monoclinic Cu2 In2 Sn1 in C2/c by PET-MAD-S 1.6 (machine-learned potential) => incompressibility 72 GPa
(10-11) rhombohedral Li6 O6 U1 surface in R-3m, 15.5-Å-thick slab by DFT-r2SCAN => calculated energy band gap 2.4 eV